Computed values

Calculations on Nb2GaLiO4 (P63/mmc, No. 194) with HSE06 yield a net magnetization of 0.00 μ_B/atom.

With r2SCAN, we obtain for Cu2MgSiO4 (Pmn21) a net magnetization of 0.00 μ_B/atom.

Calculations on Ga4ZnNiK (P4/mmm, No. 123) with r2SCAN yield a net magnetization of 0.00 μ_B/atom.

With r²SCAN+rVV10, we obtain for In5CuS8 (F-43m, No. 216) a net magnetization of 0.00 μ_B/atom.

With r2SCAN, we obtain for Hf3O5F2 (P-1) a net magnetization of 0.00 μ_B/atom.

With r2SCAN, we obtain for AlNiIO6 (P42nm, No. 102) a net magnetization of 0.00 μ_B/atom.

With r2SCAN, we obtain for Al2YLa9N5 (P4/mmm, No. 123) a net magnetization of 0.00 μ_B/atom.

With r2SCAN, we obtain for Y5Pt3 (I4/mcm) a net magnetization of 0.00 μ_B/atom.

Calculations on ThHfO4 (I41/a) with r²SCAN+rVV10 yield a net magnetization of 0.00 μ_B/atom.

With r²SCAN+rVV10, we obtain for Tc3ReTl2O16 (P1, No. 1) a net magnetization of 0.00 μ_B/atom.

Calculations on GaMnAg2Se4 (I-4, No. 82) with r²SCAN+rVV10 yield a net magnetization of 0.50 μ_B/atom.

Calculations on Hf4Sc2KB10O2 (P-6m2, No. 187) with r2SCAN yield a net magnetization of 0.00 μ_B/atom.